{"formula": "rhombohedral InAl2", "sg": "#166", "xc": "HSE12s", "bulk modulus B0 [GPa]": 46}
{"formula": "SrCaPCl", "sg": "P3m1", "xc": "PBEsol", "bulk modulus B0 [GPa]": 37}
{"formula": "cubic MgTiF6", "sg": "#225", "xc": "SOGGA", "bulk modulus B0 [GPa]": 83}
{"formula": "tetragonal BaMg6In2", "sg": "#123", "xc": "PBEsol", "bulk modulus B0 [GPa]": 37}
{"formula": "tetragonal RuRh2Al3", "sg": "#123", "xc": "PBEsol", "bulk modulus B0 [GPa]": 215}
{"formula": "rhombohedral LiAuH2", "sg": "#166", "xc": "optB88-vdW", "bulk modulus B0 [GPa]": 41}
{"formula": "orthorhombic HfTaGe", "sg": "#46", "xc": "MACE-MPA-0 (machine-learned potential)", "bulk modulus B0 [GPa]": 174}
{"formula": "Al6N2P3As", "sg": "P3m1", "xc": "PBEsol", "bulk modulus B0 [GPa]": 98}
{"formula": "monoclinic BaSrCa3O5", "sg": "#8", "xc": "PBEsol", "bulk modulus B0 [GPa]": 96}
{"formula": "HfPd2Au", "sg": "I4/mmm", "xc": "PET-OMat-S (machine-learned potential)", "bulk modulus B0 [GPa]": 170}
{"formula": "HfZr2S3Se3", "sg": "P3m1", "xc": "MACE-MPA-0+D3(BJ) (machine-learned potential)", "bulk modulus B0 [GPa]": 40}
{"formula": "monoclinic Na2AcYTe2S2", "sg": "#10", "xc": "PET-OMat-S (machine-learned potential)", "bulk modulus B0 [GPa]": 31}
{"formula": "Nb2W2CN3", "sg": "Pmm2", "xc": "PBEsol", "bulk modulus B0 [GPa]": 363}
{"formula": "hexagonal MgScCu", "sg": "#189", "xc": "PBEsol", "bulk modulus B0 [GPa]": 73}
{"formula": "triclinic Si3CO8", "sg": "#1", "xc": "r2SCAN", "bulk modulus B0 [GPa]": 64}
{"formula": "orthorhombic NbAu2", "sg": "#71", "xc": "PBEsol", "bulk modulus B0 [GPa]": 203}